Simulation summary

When Cd substituting for Cu in BaLaCuO4 (I4mm) (1 in 5) is calculated with vdW-DF3-opt2 (remark: doubtful: it includes the strain energy of another functional's geometry), the ΔE_sub is 0.27 eV.

When an aluminum substitutional on zinc (AlZn) in tetragonal BaAuZn2Si (I4mm) (1/10 substitution) is calculated with PET-OMAD-S (machine-learned potential), the ΔE_sub is -0.29 eV.

We ran r2SCAN+D3(BJ) on a lithium substitutional on magnesium (LiMg) (13-fold site) in tetragonal Mg3Sc4Cu (P4/mmm) (1/12 substitution) and found that its ΔE_sub is 0.57 eV.

We ran DFT (r2SCAN) on a tin substitutional on aluminum (SnAl) in antiperovskite Ce3AlC (1/8 substitution) (remark: doubtful) and found that its ΔE_sub is -1.47 eV.

We ran hybrid DFT (HSE06) on a copper substitutional on magnesium (CuMg) in orthorhombic MgAg2TeSe4 (Imma) (1/4 substitution) and found that its ΔE_sub is 2.98 eV.

When a cobalt substitutional on cadmium (CoCd) in rocksalt CdSe (1/16 substitution) is calculated with DFT (PBEsol), the ΔE_sub is 1.19 eV.

When a bismuth substitutional on niobium (BiNb) in beta-Nb2C (P-31m) (1/18 substitution) is calculated with MACE-MPA-0 (machine-learned potential), the ΔE_sub is 3.52 eV.

We ran hybrid DFT (HSE06) on a phosphorus substitutional on arsenic (PAs) in triclinic InAl3AsSb3 (P1) (1/4 substitution) and found that its ΔE_sub is 0.04 eV.